Simulation summary

According to r²SCAN with HSE06 band edges, a calcium vacancy defect (v(Ca)) in beta-CaB4O7 (in the growth that favours it most) has a formation energy with Fermi level in mid gap of -1.33 eV. At the r²SCAN with HSE06 band edges level, a promethium substitutional on copper (Pm(Cu)) in BaCuSeF [P4/nmm, tetragonal] shows a unpaired electrons outside 4f shells (charge +2) of 0.00, a unpaired electrons outside 4f shells (charge +1) of 1, a unpaired electrons outside 4f shells (charge 0) of 0.00, a unpaired electrons outside 4f shells (charge -1) of 1 and a unpaired electrons outside 4f shells (charge -2) of 0.00. At the r²SCAN level, the (010) surface of Y3Ir [Pnma] (ending in Y over YIr) shows an outer atoms move out from slab middle (Y) of -0.16 Å. According to r²SCAN+rVV10 with HSE06 band edges, F on Te's site in CuIn3P2Te2 [P-4m2] (in the growth that favours it most) has a formation energy with Fermi level at valence band top (charge +1) of 0.96 eV, a formation energy with Fermi level at valence band top (charge -1) of 2.25 eV and a formation energy with Fermi level at valence band top (charge -2) of 3.96 eV. At the r²SCAN level, Bi2MgO6 [P42/mnm] shows a volume of 12.7 Å³/atom. At the r²SCAN level, a randomly substituted solid solution of CuAlS0.75Se1.25 [I-42d, tetragonal] shows a formation energy of -0.83 eV/atom. At the HSE06 level, an oxygen–zirconium divacancy (v(O)–v(Zr)) in HfZrO4 [Pc, monoclinic] (an ordered alloy) shows a transition level above valence band (-2/-3) of 5.03 eV, a transition level below conduction band (-2/-3) of 0.55 eV, a transition level above valence band (-3/-4) of 5.37 eV and a transition level below conduction band (-3/-4) of 0.21 eV. According to HSE06, As on S's site in Ag3Cu3P2S8 [P1] (site 1a at 0.86 0.82 0.28) (remark: further charges may be stable) has a transition level above valence band (0/-1) of 0.93 eV and a transition level below conduction band (0/-1) of 1.41 eV. According to HSE06, the nitrogen–tungsten complex (N(O)–W(In)) in InGaZnO4 [P2/m, monoclinic] (an ordered alloy) (remark: N_O–W_In(+7) has rearranged away from the named sites; N_O–W_In(+7) may not be converged; N_O–W_In(+5) is lower with its parts further apart; the host may rearrange around N_O–W_In(+5); N_O–W_In(+5) may not be converged) has a transition level above valence band (+7/+5) of 0.37 eV and a transition level below conduction band (+7/+5) of 2.61 eV. According to r²SCAN, an Ag2NiO2(11-2) slab [C2/m, monoclinic] (terminated by AgO over Ni) has a work function of 4.63 eV. According to r²SCAN, the lithium–yttrium complex (Li(Al)–Y(Al)) in AlN (remark: the host may rearrange around Li_Al–Y_Al(+1)) has a binding energy (positive if they attract) (Li_Al(+1) + Y_Al(0) → Li_Al–Y_Al(+1)) of 0.42 eV. At the r²SCAN+U+rVV10 level, NiSeO3 [C2/m, monoclinic] shows an energy above hull of 90 meV/atom and a density of 4.77 g/cm³.